compound, system, method, remark, activation energy E_a (reference: reactants adsorbed separately) [eV]
elementary step CH2C(O)CHC(C)O* + O* → CHC(O)CHC(C)O* + OH* on Mo(111), -, optB88-vdW//rev-vdW-DF2, the same calculation in rev-vdW-DF2 missed its lab check, 1.47
reaction Ru(PhEt)(chd)* + O* → Ru(cyclo[C(CHCH3)CHCHCHCHCH])(chd)* + OH* on Ru(0001) precovered with 5.0 O per nm², "1.59 nm² cell, PhEt: ethylbenzene, chd: 1,3-cyclohexadiene", RPBE//rev-vdW-DF2, -, 1.44
the reaction Ir(Me-amd)(CO)2* + O* → Ir(CO)2* + CH3NC(CH3)(O)NCH3* on Ir(111), "Me-amd: N,N'-dimethylacetamidinate", rev-vdW-DF2, "this method missed its lab check; only an estimate, as no saddle converged; further bonds break past the saddle", 1.45
cyclo[CH2CHCHCH2CHCHCHCH](ads) + O(ads) → cyclo[CH2CHCHCHCHCHCHCH](ads) + OH(ads) on Cu(111), -, optB88-vdW//rev-vdW-DF2, the same calculation in rev-vdW-DF2 missed its lab check, 0.28
elementary step RhHCl2* + H* → RhCl2* + H2* on Rh(111), -, RPBE//rev-vdW-DF2, "only an estimate, as no saddle converged", 0.44
Langmuir–Hinshelwood step Ti(CH3)Cl3* + H* → TiCl3* + CH4* on the Al-terminated (110) face of γ-TiAl, -, optB88-vdW//rev-vdW-DF2, the same calculation in rev-vdW-DF2 missed its lab check; a much lower path may exist, 1.45
reaction of adsorbed Ti(CH3)Br3 with adsorbed H to form adsorbed TiBr3 and adsorbed CH4 on the Al-terminated (110) facet of Al3Ti, -, rev-vdW-DF2, this method missed its lab check, 0.95